DFT results

Crystal	System	Functional	Remark	Result
amorphous SiO2 surface at a coverage of 4.1 F atoms per nm²	N atom (bonded to 2 C and Mo) of intact adsorbed Mo(NtBu)2(NMe2)2, θ = 0.69 nm⁻²	r2SCAN ΔSCF on r2SCAN+rVV10 geometries	not checked against measurements; one small patch, and a learned potential made the glass; the surface is metastable, as it has a lower form	N 1s CLS relative to N bonded to 2 C and one Mo in free bis(tert-butylimido)bis(dimethylamido)molybdenum 0.88 eV; initial-state part of the N 1s shift (relative to N bonded to 2 C and Mo in gaseous Mo(NtBu)2(NMe2)2) 1.61 eV; final-state (screening) part of the N 1s shift (relative to N bonded to 2 C and Mo in gaseous Mo(NtBu)2(NMe2)2) -0.73 eV
gallium phosphide	complex formed by N incorporated on the P sublattice and a P-site vacancy (N_P–V_P), charge -1, atom: N with 4 Ga at 2.02 to 2.08 Å, part of the defect	HSE06 ΔSCF on r2SCAN geometries	such values missed their lab check; one k-point can split like atoms by about 0.3 eV	N 1s binding energy minus that of nitrogen substituting for phosphorus in charge state 0 -0.53 eV
Al2O3/GaN(0001) stack	N atom (bonded to 3 Ga at 1.84 to 1.85 Å; 2.1 Å from the defect's centre; 6.2 Å into the GaN from the interface at the N face (000-1) of GaN) at a Ga vacancy (charge -3; 6.1 Å into the GaN from the interface at the Ga face (0001) of GaN) in a stack	r2SCAN ΔSCF on HSE06 geometries	atoms' shifts narrowly missed their lab check; one small model of the interface; the glass has partly ordered	ΔBE(N 1s) vs. the interior average of defect-free GaN -2.51 eV
adsorbate-free Mo (110) facet	N atom (bonded to 2 C and Al, and to Mo of the surface; one of 3 alike) of intact adsorbed Al(NMe2)3, θ = 0.89 nm⁻²	PBEsol ΔSCF on r2SCAN+rVV10 geometries	not checked against measurements	core-level N 1s binding-energy shift (relative to N bonded to 2 C and Al in gaseous Al(NMe2)3, after adding the adsorbate-free surface's work function) 0.09 eV